Simulation summary

formula  symmetry  system  theory  remark  result
Ti2CGe  P63/mmc  on the lattice of Ti2CS  DFT-PBEsol  doubtful  density of states N(E) averaged over approximately EF ± 0.2 eV 0.595 states/eV per atom
WVN2  Imm2  -  DFT-PBEsol  -  density of states N(E) averaged over approximately EF ± 0.2 eV 0.490 states/eV per atom; average band velocity magnitude at EF 4.090 10⁵ m/s; modulus of rigidity (Hill average) 250.7 GPa; Young's modulus (Voigt–Reuss–Hill average) 618.2 GPa; ħω_p (directional average) 5.221 eV; directionally averaged resistivity–mean free path product 8.150 10⁻¹⁶ Ω m²
NbMoSiC  P-6m2  on the lattice of NbMoAlC  DFT (r2SCAN)  -  density of states N(E) averaged over approximately EF ± 0.2 eV 0.707 states/eV per atom
AlIrAgTi  F-43m  using the TiRuIrAl cell parameters  DFT-PBEsol  -  density of states N(E) averaged over approximately EF ± 0.2 eV 0.822 states/eV per atom; average band velocity magnitude at EF 2.812 10⁵ m/s
fcc Ca  -  pressure: 6 GPa  DFT-PBEsol  doubtful: the average over energy may be far from the value at the Fermi level itself, and can even change the other way  density of states N(E) averaged over approximately EF ± 0.2 eV 0.922 states/eV per atom
CuRu  P-6m2  -  DFT (LDA)  -  density of states N(E) averaged over approximately EF ± 0.2 eV 1.177 states/eV per atom; average band velocity magnitude at EF 3.855 10⁵ m/s
hcp Re  P63/mmc  -2.4% biaxial strain in the (0001) plane  DFT (r2SCAN)  -  density of states N(E) averaged over approximately EF ± 0.2 eV 0.698 states/eV per atom; average band velocity magnitude at EF 6.035 10⁵ m/s; energy relative to the unstrained structure 47.21 meV/atom; mean in-plane stress (negative in compression) -22.12 GPa
B2 AlCo  Pm-3m  -0.5% equibiaxial strain in (001)  rVV10  -  density of states N(E) averaged over approximately EF ± 0.2 eV 0.436 states/eV per atom; average band velocity magnitude at EF 2.798 10⁵ m/s; ħω_p (directional average) 3.939 eV; ab-plane unscreened plasma frequency 3.911 eV; Drude plasma frequency for light polarized along c 3.995 eV; directionally averaged resistivity–mean free path product 17.38 10⁻¹⁶ Ω m²